PBE gives h-scandium nitride [P63/mmc] an average electron effective mass of 0.37 m_e.